Crystal	Space group	System	Method	Remark	Result
beta-Si3N4	P63/m	C on N's site, 2c (on the threefold axis) N site, charge -1, no free-carrier scattering, averaged over directions	r2SCAN + T-matrix and Boltzmann transport	this method missed its lab check on dopants that give free carriers; the defect's scattering is probably a little low; the change in the bonds probably reaches beyond the atoms calculated; this method makes the pure crystal's conductivity far too high; a defect's relative effect may be much too large	threshold defect concentration (lowering the lattice thermal conductivity at 300 K by 10%) 8.1e+19 cm⁻³
sapphire (Al2O3)	-	Ta_Al center, lowest-energy structure taken separately for each charge	DD-r2SCAN	not checked against measurements	transition level above valence band (+1/0) 6.53 eV; pressure coefficient of the transition level's height above the valence band (+1/0) 7 meV/GPa; pressure coefficient of the transition level's depth below the conduction band (+1/0) 43 meV/GPa
gas-phase dissociative ionization e⁻ + ZrCl(OMe)2 → Zr(OMe)2 + Cl⁺ + 2 e⁻	-	-	r2SCAN-D4//ωB97X-D3(BJ)	not checked against measurements; a ground state's spin is unsure	thermochemical threshold energy at 0 K 18.56 eV
bixbyite In2O3	Ia-3	C on O's site next to C on O's site, charge +2, C2 symmetry, atom: one of the defect's two C, with 1 C and 2 In as neighbours	DFT-r2SCAN	-	on-site force constant (stiffest axis, with all other atoms held) 78.8 eV/Å²; on-site force constant (middle axis, with all other atoms held) 8.98 eV/Å²; on-site force constant (softest axis, with all other atoms held) 2.08 eV/Å²
Ti(0001) with its terrace covered by 5.1 Cl per nm²	-	etch step *TiCl2 + *Cl → TiCl3(g) (the Ti is an adatom, and takes Cl from the terrace), surface unit cell of 1.19 nm²	r2SCAN+rVV10	not checked against measurements; a higher saddle may lie on the way; r2SCAN+rVV10's magnetism here may be an artefact; the product is barely a minimum	reverse barrier (from the adsorbed products) 0.01 eV
HO2⁻ oxidation of the silicon–hydrogen bond of SiH2F-H in aqueous medium	-	3 additional explicit water molecules, 1 M etchant, stepwise oxidation	LC-ωPBE-D3(BJ)/SMD//B3LYP-D4	this method missed its lab check; the change with temperature is unreliable	log10 of the Eyring rate per bond in s⁻¹ (80 °C, 1 mol/L of etchant) -0.9
F_O at the 180° domain wall on (100) in polar orthorhombic HfO2 (space group Pca2_1)	-	with the tetragonal pattern reversed and the polar layers in register, charge +1, defect at (0.25, 0.75, 0.25) of the non-polar parent's cell, 3-fold O site, one defect per 51 Å² of wall, wall moving with oxygen crossing the cation plane	r2SCAN on r2SCAN+rVV10 geometries	not checked against measurements; the wall slides freely from some places; uncorrected for its images' field, which can attract the wall	highest overall climb for the wall to pass the defect (easier direction) 0.411 eV; highest overall climb for the wall to pass the defect (harder direction) 0.413 eV
an N vacancy near the interface of Si3N4 on Si(001)	-	2.1 Å into the amorphous Si3N4 from interface 1, at a site bonded to 3 Si	DFT-r2SCAN	one site in one model; shallow levels aren't counted	stable charge with the Fermi level at the VBM of Si 1 e; stable charge with the Fermi level at the CBM of Si 0.00 e
low-density amorphous InGaZnO4 (5.53 g/cm³) with one O atom replaced by N	-	fourfold O site in the pristine host, with Ga at 1.87 Å and In at 2.11, 2.24 and 2.42 Å	DD-PBE0	a learned potential made the glass; not checked against measurements, and a related check on crystals missed; one site in one model	reaction energy of filling the O vacancy (negative if favourable) (from ½N2, charge 0 when empty and -1 when filled, Fermi level at the conduction band minimum) -0.17 eV; reaction energy of filling the O vacancy (negative if favourable) (from ½N2, charge +2 when empty and -1 when filled, Fermi level at the conduction band minimum) -1.25 eV
wurtzite-structure Al0.75Sc0.25N with 8.33% of its cation sites occupied by La	-	(0001) epitaxial film, -2% biaxial strain, alloy modeled by one Al32Sc12La4N48 SQS	r2SCAN+rVV10	the same calculation in HSE06 missed its lab check	theoretical band gap (counting any defect levels) 3.00 eV
tetragonal P42/nmc phase of ZrO2 with Ge on 6.25% of the cation sublattice and charge-uncompensated vacancies on 3.12% of the O sublattice	-	0 GPa, Zr30Ge2O62 quasirandom supercell, single configuration	r2SCAN+rVV10	this method missed its lab check	mean static permittivity (at fixed strain) 39.7; lowest principal static permittivity (at fixed strain) 20.1; middle principal static permittivity (at fixed strain) 46.3; highest principal static permittivity (at fixed strain) 52.8
Si vacancy near the pseudomorphic Si0.5Ge0.5/Si(001) interface	-	3.4 Å into the Si from interface 1, at a site bonded to 4 Si, Fermi level at the VBM of Si0.5Ge0.5, against Si	HISS	one site in one model; not checked against measurements	formation energy (charge +2) 5.17 eV; formation energy (charge +1) 4.83 eV; formation energy (charge 0) 4.79 eV; formation energy (charge -2) 5.80 eV
a-In-Zn-O (cation ratio In:Zn = 1:3)	-	Zn atom (bonded to 4 O; 2.62 Å from the defect) at interstitial H (charge +1; as a hydroxyl; nearest metals Zn at 2.5 Å, Zn at 2.5 Å, Zn at 2.6 Å, Zn at 2.6 Å and Zn at 2.6 Å)	DFT-r2SCAN	not checked against measurements; a learned potential made the glass; includes a lasting rearrangement of the glass; without the cell's charged background, about 0.2 eV higher per unit of positive charge; with the core hole its sign may differ	initial-state Zn 1s binding-energy shift (relative to its element's mean in the defect-free film) -0.26 eV; initial-state Zn 1s binding-energy shift (relative to the same atom without the defect) 0.12 eV
m-HfO2(001)/a-SiO2 heterostructure	-	interstitial H (charge -1; 4.5 Å into the monoclinic HfO2 from the interface; nearest its centre are H at 0.0 Å, Hf at 2.0 Å and Hf at 2.1 Å) in a stack	PBEsol on HSE06 geometries	atoms' shifts narrowly missed their lab check; one small model of the interface	initial-state Hf 4f binding-energy shift caused by the defect (one atom 2.0 Å from the defect's centre) -0.34 eV; initial-state Hf 4f binding-energy shift caused by the defect (one atom 2.1 Å from the defect's centre) -0.25 eV; initial-state O 1s binding-energy shift caused by the defect (one atom 2.1 Å from the defect's centre) -0.47 eV; initial-state O 1s binding-energy shift caused by the defect (mean over 2 atoms 2.2 Å from the defect's centre) -0.24 eV; initial-state O 1s binding-energy shift caused by the defect (one atom 2.3 Å from the defect's centre) -0.12 eV; initial-state Hf 4f binding-energy shift caused by the defect (one atom 2.3 Å from the defect's centre) -0.24 eV
otherwise hydrogen-covered silicon (111) face	-	gain peak (mostly the symmetric Si-H stretch of SiH3 bonded to Si) in the infrared difference spectrum (after less before, reacting groups only, field normal to the surface, 20 cm-1 line width) of the step SiH4(g) → SiH3* + H* (at two neighbouring top atoms (bare Si and bare Si)), 1.2 nm² supercell	r2SCAN+rVV10	the product may have lower forms	harmonic wavenumber 2199 cm-1
monoclinic HfO2	P21/c	interstitial Ti, net spin 1 μB at charge +3 and 0 μB at charge +2	HISS	the spin is unsure; a lower electronic state was found; the host also self-traps holes; such barriers missed their lab check, and real ones can be far lower	classical capture barrier from the configuration-coordinate curves (hole capture at charge +2) 2.44 eV; Marcus capture barrier (hole capture at charge +2) 1.75 eV